Computed values

interstitial O in amorphous In-Ga-Zn oxide (In:Ga:Zn = 1:3:2), at a site where it rests at charge 0 as a peroxide ion, with O bonded to Ga at 1.92 Å, Zn at 2.12 Å, and O bonded to Ga at 1.89 Å, Zn at 2.00 Å / HSE06 (relaxed in HSE06) (remark: a learned potential made the glass; not checked against measurements, and a related check on crystals missed; one site in one model; includes a lasting rearrangement of the glass) / (-1/-2) double acceptor level below the conduction band 1.56 eV / (0/-2) transition level above the valence band 1.71 eV / (-1/-2) double acceptor level above the valence band 1.29 eV
bare TiO2-terminated tetragonal SrTiO3(001) after adsorption of 5.0 HF per nm², removal of one surface atom as SrF2(g), 1.21 nm² surface cell / HSE06//r²SCAN+rVV10 (remark: not checked against measurements; a rebuilt layer, which a real surface needn't reach; an upper bound) / energy of removal at the most favourable site found, using surface ligands where any are needed 4.71 eV
cubic ordered Ga0.75Al0.25P in P-43m, No. 215, aluminum-site ruthenium, atomically ordered alloy, each species in equilibrium with its pure elemental phase / HSE06 (remark: a hybrid suits this metal reservoir poorly; not checked against measurements) / ΔHf (EF = E_VBM + Eg/2) 2.29 eV / lowest-formation-energy charge state at midgap 0.00 e / formation energy in the +1 charge state with the Fermi level at the valence band maximum 1.25 eV / formation energy in the 0 charge state with the Fermi level at the valence band maximum 2.29 eV / formation energy in the -1 charge state with the Fermi level at the valence band maximum 3.70 eV / formation energy in the -2 charge state with the Fermi level at the valence band maximum 5.67 eV
amorphous indium gallium zinc oxide with an atomic ratio of In:Ga:Zn = 3:1:1, In atom (bonded to 6 O; 3.47 Å from the defect) at interstitial H (charge -1; as a hydroxyl; nearest metals Zn at 2.5 Å, In at 2.6 Å, In at 2.6 Å, Ga at 2.6 Å and In at 2.9 Å) / r2SCAN (remark: not checked against measurements; a learned potential made the glass; metals trap two of the electrons, and in HSE06 such forms are almost never as stable as charge +1; includes a lasting rearrangement of the glass; without the cell's charged background, about 0.2 eV higher per unit of positive charge; with the core hole its sign may differ) / initial-state In 1s binding energy relative to the average for indium in the defect-free film -0.11 eV / change in the atom's initial-state In 1s binding energy on introducing the defect 0.08 eV
a perfect crystal of fluorite NiSi2, pulled normal to (111) at 0 K with the lateral lattice held and no shear, in its smallest cell, which allows no slip, tension positive / r2SCAN / σnn(ε = 18%) 23.2 GPa / σnn(ε = 21%) 24.4 GPa / σnn(ε = 24%) 25.6 GPa / σnn(ε = 27%) 26.6 GPa / σnn(ε = 30%) 27.5 GPa / σnn(ε = 33%) 28.3 GPa
ScAl in Pm-3m, free-standing 1 nm diameter [111] nanowire, 24 atoms per repeat, as Al12Sc12, 300 K, current along the wire / PBEsol on rescaled r²SCAN geometries (remark: not checked against measurements; partly reconstructed from the ideal cut) / G_ball 1.43 G₀ / ballistic electrical conductance divided by cross-section area 0.143 ×10¹⁵ S/m² / area-normalized ballistic conductance relative to bulk 0.380 / ratio of electrical conductivity to that of the bulk for a common constant relaxation time 0.0663 / percentage of ballistic conductance carried by majority-spin electrons 36 %
baddeleyite-type hafnium oxide, vacancy-lutetium pair (Va(O)–Lu(Hf)), charge 0, spin 1/2, on the O site with 3 Hf at a mean 2.08 Å, about C1 symmetry, nucleus: O with 2 Hf at 2.02 to 2.04 Å and 1 Lu at 2.21 Å, 3.67 Å from the atom with the most spin / HSE06 / ¹⁷O A-tensor eigenvalue of smallest magnitude -6.18 MHz / ¹⁷O HFC principal value Aii (second largest in magnitude) -6.36 MHz / ¹⁷O HFC principal value Aii (greatest in magnitude) -12.7 MHz / core correction A1c to the ¹⁷O Fermi-contact hyperfine coupling 1.54 MHz
zinc-blende GaAs in F-43m, Mg on Ga's site next to N on As's site, charge -1, C3v symmetry, local vibrational mode: the 2nd highest of 3, mainly a stretch of Mg-N / r2SCAN / harm. freq. 480 cm-1 / harmonic wavenumber for a supercell of 64 lattice sites with single-k-point sampling 488 cm-1 / harmonic LVM frequency (defect nitrogen as ¹⁵N instead of ¹⁴N) 467 cm-1 / harmonic mode frequency ω (defect Mg as ²⁶Mg instead of ²⁴Mg) 478 cm-1
gas-phase abstraction from Nb(CH3)3Cl2 by OH to form Nb(CH2)(CH3)2Cl2 and H2O / transition-state theory with Eckart tunneling on ωB97M-V//ωB97X-D3(BJ) (remark: not checked against measurements) / log10 of the per-collision reaction probability at 100 °C in the high-pressure limit -3.0 / log10 of the per-collision reaction probability at 200 °C in the high-pressure limit -3.0 / log10 of the per-collision reaction probability at 300 °C in the high-pressure limit -3.0 / log10 of the per-collision reaction probability at 400 °C in the high-pressure limit -3.0
electrode reaction [CuF2(H2O)4]⁺ + e⁻ = [CuF2(H2O)4] in aqueous solution / ωB97M-V/SMD//B3LYP-D4 with 12 explicit outer waters (remark: the method's mean absolute error on like measurements is 0.19 V; a species often fell apart among outer waters; a structure keeps a stray imaginary mode) / standard redox potential (vs. SHE) 2.61 V
amorphous indium gallium oxide with an atomic In:Ga ratio of 3:1, O atom (bonded to 2 In and 1 Ga; to 3 In and 1 Ga without the defect; 3.36 Å from the defect) at interstitial H (charge +1; as a hydroxyl; nearest metals In at 2.7 Å, In at 2.7 Å, In at 2.8 Å, In at 2.9 Å and In at 3.0 Å) / r2SCAN (remark: such values missed their lab check; a learned potential made the glass; includes a lasting rearrangement of the glass) / C_Q(¹⁷O) 3.65 MHz / quadrupole asymmetry parameter η 0.78
reaction Ni(Me-amd)2* → Ni(Me-amd)* + Me-amd* on Al/Ni-terminated NiAl(110) precovered with 5.5 C2H5 per nm², 1.64 nm² cell, Me-amd: N,N'-dimethylacetamidinate / harmonic transition-state theory on r²SCAN+rVV10//rev-vdW-DF2 (remark: the same calculation in rev-vdW-DF2 missed its lab check on clean surfaces' barriers; the barrier may be far too high, as the path may not begin at the reactant's lowest pose; counts from the reactant's rearranged layer; the top may be too high, as its layer is in a higher form than the reactant's; the search may have missed a lower arrangement of the layer; the barrier may be far too high, as the top wasn't joined to the reactant; getting through the layer probably has a higher barrier; no saddle, as the path falls straight to the products; may be too fast, as any rise to the separated fragments isn't counted) / decadic logarithm of the reactive sticking coefficient at 300 °C in the absence of blocking by the layer -8.8